Computed values

1. interstitial carbon near the 4H-SiC(1$\bar{1}$00)/SiO$_{2}$ interface, 6.2 Å into 4H-SiC from interface 2, bonded to 1 C + 2 Si at charge +2 and to 4 Si at charge -2: HISS (remark: one site in one model; the defect moves or rebonds away from this site; its depth differs with its charge; the same calculation in HSE06 missed its lab check) trap energy E$_{T}$ − E$_{V}$ for the -1/-2 transition, with E$_{V}$ of 4H-SiC 3.28 eV